Simulation summary

HSEsol predicts that the (100) surface of Mn2Hg5 (P4/mbm, tetragonal) (4.9 Å thick) (remark: doubtful) has a spin polarization near the Fermi level of -27.49 %.

vdW-DF2 gives a Zn dopant on a Ni site (Zn_Ni) (site 1 of 3) in MgNi2O4 (C2/m, monoclinic) (1/8 substitution) a spin polarization near the Fermi level of 79.20 %, a total spin magnetic moment of the cell of 5.986 μ_B and a maximum local spin moment of 0.766 μ_B.

DFT-PBEsol gives the (11-20) surface of TiBiSe2 (P-6m2, hexagonal) (3.5 Å thick) (remark: doubtful) a spin polarization near the Fermi level of 4.42 %.

DFT (LDA) gives an Au dopant on a Ni site (Au_Ni) in hexagonal Ni3In (1/18 substitution) (remark: doubtful) a spin polarization near the Fermi level of -9.76 % and a total spin magnetic moment of the cell of 1.559 μ_B.

DFT-PBEsol gives the (110) surface of Rh3NiGa2 (P4/mmm, tetragonal) (8.4 Å thick) (remark: doubtful) a spin polarization near the Fermi level of -17.62 %.

DFT-PBEsol gives Zr substituting for Ti in TiWNiCu (P4mm) (25% Zr) a spin polarization near the Fermi level of 0.85 %.

DFT-r2SCAN gives a neutral Co-on-In antisite (8-fold site) in CoAuIn3 (P3m1) (30-atom cell) (remark: doubtful) a spin polarization near the Fermi level of 9.62 %, a total spin magnetic moment of the cell of 2.14 μ_B and a maximum local spin moment of 2.120 μ_B.

DFT-PBEsol predicts that a neutral Al-on-Co antisite (site 3 of 3) in IrCo3Al4 (P4/mmm) (32-atom cell) has a spin polarization near the Fermi level of 1.90 %, a total spin magnetic moment of the cell of 0.432 μ_B and a maximum local spin moment of 0.122 μ_B.

HSE12s gives the (001) surface of Gd2CoAl4Ge2 (I4/mmm, tetragonal) (9.7 Å thick) (remark: doubtful) a spin polarization near the Fermi level of 69.75 %.

r2SCAN+rVV10 gives a N dopant on a S site (N_S) (next to 1 Cu and 3 Ti) in Cu2Ti3CrS8 (R-3m, rhombohedral) (1/16 substitution) (remark: not the ground state; doubtful) a spin polarization near the Fermi level of -22.55 % and a total spin magnetic moment of the cell of 5.15 μ_B.

DFT-PBEsol predicts that the (100) surface of NpPd2Ge2 (I4/mmm) (8.2 Å film) has a spin polarization near the Fermi level of 66.22 %.

DFT-PBEsol gives the (110) surface of Zr2FeIn (P4/mmm, tetragonal) (4.4 Å thick) a spin polarization near the Fermi level of -2.47 %.